- Ti3Cr3S (space group Cm): PET-OMat-S (machine-learned potential) ΔHf -0.11 eV atom⁻¹
- Zr3C2 (space group R-3c): PBEsol ΔHf -0.69 eV atom⁻¹
- Zn2Mg3CdSe6 (space group P3m1, #156): LDA ΔHf -0.91 eV atom⁻¹
- Pt2Sn2S4Te3Se, 2D sheet: rev-vdW-DF2 (remark: doubtful: it includes the strain energy of another functional's geometry) ΔHf -0.19 eV atom⁻¹
- rock-salt AlAs (space group Fm-3m): r2SCAN+D4 ΔHf -0.28 eV atom⁻¹ [experiment: AlAs (F-43m): formation enthalpy = -28 kcal/mol]
- InGa2Al3P6 (space group Cm): PBE+D3(BJ) (remark: doubtful: it includes the strain energy of another functional's geometry) ΔHf -0.44 eV atom⁻¹
- B2TaNbO8 (space group I-4m2, #119): SCAN (remark: doubtful: it includes the strain energy of another functional's geometry) ΔHf -2.92 eV atom⁻¹
- MnCdTe2 (space group P-3m1, #164): PBE (remark: not the ground state) ΔHf -0.16 eV atom⁻¹